CrSbO4 (space group Pna21); r2SCAN+U; shear modulus: 116 GPa; Young's modulus: 295 GPa
FeRuSiTc (space group F-43m, #216); DFT-r2SCAN; shear modulus: 136 GPa; Young's modulus: 349 GPa